Compound	Space group	System	Method	Remark	Result
polar orthorhombic (Pca21) ZrO2 with Al on 12.5% of the cation sites and F on 6.25% of the anion sites	-	stress-free, one quasi-random Zr28Al4O60F4 cell, lowest unconstrained path found for polarization reversal in 32 formula units	HSE06 on r²SCAN+rVV10 geometries	the polar phase is strongly distorted; a more distorted form of the stress-free polar phase is lower	calculated bandgap (at the transition state) 5.6 eV
zircon-type hafnium silicate	-	B substitutional on Si, charge +1, spin 1, about C2v symmetry, nucleus: Hf with 8 O at 2.05 to 2.32 Å, 2.32 Å from the atom with the most spin, mean of 2 alike	PBEsol on HSE06 geometries	a lower, rearranged state exists; another electronic state than HSE06's	spin density integrated over the atom's Voronoi cell -0.005 electrons
Mg3Ba2Si4	C2/m	r²SCAN geometry, b < a < c setting	PBEsol + Boltzmann transport with a constant mean free path	not checked against measurements	transverse ordinary magnetoresistance Δρ/ρ_0 (three-axis mean, B × mean free path = 100 T·nm) 6.9 %; transverse ordinary magnetoresistance Δρ/ρ_0 (three-axis mean, B × mean free path = 1000 T·nm) 180 %; longitudinal orbital magnetoresistance Δρ/ρ at Bℓ = 100 T nm, averaged over three axes 3.3 %; longitudinal orbital magnetoresistance Δρ/ρ at Bℓ = 1000 T nm, averaged over three axes 44 %
gas-phase formation of CuH and SiHCl3 from CuCl and SiH2Cl2 via ligand exchange	-	-	ωB97M-V//ωB97X-D3(BJ)	not checked against measurements	Δ_rH(298 K) 25.5 kJ mol⁻¹; ΔG of reaction at 100 °C and 1 bar 30.7 kJ mol⁻¹; ΔG of reaction at 200 °C and 1 bar 31.9 kJ mol⁻¹; ΔG of reaction at 300 °C and 1 bar 33.1 kJ mol⁻¹; ΔG of reaction at 400 °C and 1 bar 34.2 kJ mol⁻¹